Calculated properties

Formula & Case & Method & Remark & Result \\
\hline
Zr-atom interstitial in amorphous SiCN:H film material with hydrogen concentration of 39 at.% & E_F − E_VBM = E_g/2 & HSE06 on r2SCAN geometries & not checked against measurements; the glass is a bond-switching model; no lower charge was tried & most stable charge state 0.00 e \\
the gas-phase abstraction Mo((CH3)3CN)2(N(CH3)2)2 + CH3 → Mo((CH3)3CN)2(CH3NCH2)(N(CH3)2) + CH4 & - & ωB97X-D3(BJ) & - & reaction entropy at 298 K and 1 bar 0.4 J/(mol K); zero-point contribution to the reaction enthalpy 2.7 kJ/mol \\
amorphous InGaZnO_x (In/Ga/Zn molar ratio 4/2/3) & O atom (neighbours Ga at 1.90 Å (which has 4 O), Zn at 2.06 Å (4 O), In at 2.10 Å (4 O), In at 2.29 Å (5 O); 2.2 Å from the defect) at an O vacancy (charge +2; the missing O was bonded to 2 In, 1 Ga and 1 Zn; nearest metals In at 2.1 Å, Zn at 2.3 Å, Ga at 2.5 Å, In at 2.7 Å and In at 3.4 Å), spectral broadening 1 eV, measured ZnO peak used as the energy calibration standard & r2SCAN with a full core hole & such values missed their lab check; a learned potential made the glass & onset of the O K-edge absorption (where the cross-section reaches 0.25 Mb) 532.04 eV; centroid of the O K-edge absorption (over 528 to 548 eV) 538.44 eV; peak energy of the O K-edge absorption (1st of 4 peaks) 534.0 eV; peak energy of the O K-edge absorption (2nd of 4 peaks) 536.7 eV; peak energy of the O K-edge absorption (3rd of 4 peaks) 539.5 eV; peak energy of the O K-edge absorption (4th of 4 peaks) 542.6 eV \\
amorphous InGaZnO_x (In/Ga/Zn molar ratio 1/3/6) & Zn atom (neighbours O at 1.95, 1.98 and 2.12 Å; H at 1.57 Å; nearest metal Zn at 2.58 Å; 1.57 Å from the defect) at interstitial H (charge -1; as H on metal; nearest metals Zn at 1.6 Å, Zn at 1.8 Å, Zn at 2.6 Å, Ga at 2.9 Å and Ga at 3.4 Å) & HSE06 on r2SCAN geometries & such values missed their lab check; a learned potential made the glass; usually not the lowest form at this charge; includes a lasting rearrangement of the glass & quadrupole coupling C_Q of ⁶⁷Zn -25.8 MHz; field-gradient asymmetry η 0.78 \\